DFT results

Sr3CaSb2S (Immm); r2SCAN+rVV10; theoretical direct band gap 1.37 eV; theoretical E_g^SOC 1.01 eV
C10H14O4Pd (P21/c); HSE06; theoretical direct band gap 3.84 eV; theoretical E_g^SOC 3.83 eV
Ca2TaN3 (Cmc21); HSE06; theoretical direct band gap 2.26 eV; theoretical E_g^SOC 2.21 eV; theoretical min. direct gap (incl. SOC) 2.25 eV
Li2BeSiO4 (Pc); HSE06; theoretical direct band gap 8.32 eV; theoretical E_g^SOC 8.04 eV
Rb3NpS4 (P2/c); HSE06; theoretical direct band gap 1.20 eV
CdAlBr4 (P-1); HSE06; theoretical direct band gap 3.74 eV; theoretical E_g^SOC 3.49 eV
FrK2Ag3Bi2 (R-3m); HSE06; theoretical direct band gap 1.46 eV; theoretical E_g^SOC 1.04 eV; theoretical min. direct gap (incl. SOC) 1.04 eV
Na3MnOS3 (Cmc21); r2SCAN; theoretical direct band gap 1.10 eV
Sr2TeSe (R3m); HSE06; theoretical direct band gap 3.11 eV; theoretical E_g^SOC 2.29 eV; theoretical min. direct gap (incl. SOC) 2.85 eV
holmium tin oxide pyrochlore; HSE06 (remark: 4f levels left out); theoretical direct band gap 4.53 eV; theoretical E_g^SOC 4.51 eV; theoretical min. direct gap (incl. SOC) 4.51 eV
Tl2InPu3O12 (C2); HSE06; theoretical direct band gap 2.11 eV
Rb3U4O12 (R-3m); HSE06; theoretical direct band gap 2.97 eV
KVBrCl6 (C2); HSE06; theoretical direct band gap 2.36 eV
Mg2HF3 (Amm2); HSE06; theoretical direct band gap 7.29 eV; theoretical E_g^SOC 7.29 eV
GdCrON (Pca21); HSE06; theoretical direct band gap 1.78 eV
C6H6N2OS2 (P21); HSE06; theoretical direct band gap 2.67 eV; theoretical E_g^SOC 2.65 eV